o-hafnia in Pca21, defect pair of a F substitutional on O and an Al substitutional on Hf, charge state +1, total spin 1/2, O site with CN = 3 (avg. O–Hf 2.10 Å), point group ≈ C1 by DD-PBE0 on HSE06 geometries (remark: a lower, rearranged state exists; the electron may be partly the host's own) => N↑ − N↓ summed over all Al atoms -0.01 electrons, N↑ − N↓ summed over all F atoms 0.00 electrons, N↑ − N↓ summed over all Hf atoms -0.01 electrons, N↑ − N↓ summed over all O atoms 1.03 electrons
the aqueous cleavage of the Si-H bond of SiH(NH2)2-H (a cluster model of hydrogen-rich nitride or polysilazane) by HF2⁻, 3 further explicit waters, etchant at 1 mol/L, associative path by DLPNO-CCSD(T)/CBS//B3LYP-D4 plus ωB97M-V/SMD solvation (remark: this method missed its lab check) => reactant-complex free energy at 25 °C, referenced to the free reactants 33.2 kJ/mol, ΔG‡(TS1) vs. separated reactants (Si–F formation, 25 °C) 37.6 kJ/mol, ΔG(INT1, adduct) at 25 °C relative to separated reactants -22.8 kJ/mol, free energy of the second transition state (Si-O bond formation with 2 hydrogen transfers) with respect to the isolated reactants at 25 °C 47.3 kJ/mol, Gibbs free energy of the second intermediate (adduct) relative to the separated reactants at 25 °C -43.6 kJ/mol, relative Gibbs energy of TS3 (Si-H scission, 25 °C, separated reactants = 0) 54.2 kJ/mol
amorphous Ga-Zn oxide (Ga:Zn = 5:1), Ga atom (bonded to 4 O at 1.85 to 1.93 Å), defect-free, quenched sample 3 by r²SCAN with semicore states (remark: such values missed their lab check; a learned potential made the glass) => ⁷¹Ga quadrupole coupling constant (C_Q) 28.2 MHz
clean MgO(100), ordered monolayer of the amine C18H39N (R-NH2 → RNH2*, R = octadecyl), grafting density 4.55 molecules/nm², 2 per simulation cell by optB88-vdW on rev-vdW-DF2 geometries (remark: not checked against measurements) => reaction energy per molecule relative to the uncoated surface and gas-phase molecules (negative = favorable) -2.81 eV